| Compound | Symmetry | Method | Magnetic moment per atom [μB per atom] |
|---|---|---|---|
| VOF | No. 5 | r²SCAN+U | 0.67 |